DFT results

the aqueous oxidation of the Si-Sn bond of Si(OH)3-SnH3 (a cluster model of SiGeSn) by peracetic acid, 3 further explicit waters, etchant at 1 mol/L, multistep oxidation
functional: ωB97M-V/SMD//B3LYP-D4
remark: this method missed its lab check; the change with temperature is unreliable
maximum Gibbs energy rise from the reactants or any minimum to a later transition state at 80 °C: 73.8 kJ/mol
log10 of the Eyring rate constant per bond (s⁻¹) at 80 °C and 1 M etchant: 1.9